| Crystal | System | Functional | Remark | Bader charge of the attacked B [e] | Bader charge of the leaving C [e] |
|---|---|---|---|---|---|
| SiBCN (amorphous, 8 at% H, model formula Si28B24N54C8H10) | reaction B-C + H2O → B-OH + H-C of one molecule with one B-C bond, at one 1.59 Å bond picked for a low transition state, with the attacked B bonded to 2 N and 1 C, and the leaving C to 3 B and 1 Si at angles of 99°, 116° and 126° to the bond, before the molecule comes | r²SCAN+rVV10 | the glass is a bond-switching model | 2.14 | -2.58 |